Calculated properties

compound & system & theory & remark & segregation energy from the film's middle (negative if favorable) [eV per Ge] \\
\hline
a free-standing (111) film of 6 cation layers cut from polar orthorhombic (Pca21) ZrO2 & polar axis c, with 1 × (OH⁻ added on the positive face and H⁺ added on the negative face), doped with 1 Ge for Zr per 46 Å² cell, dopants in the outermost cation layer at the polarization's positive face & r2SCAN on r2SCAN+rVV10 geometries & the same calculation in r2SCAN+rVV10 missed its lab check & -0.585 \\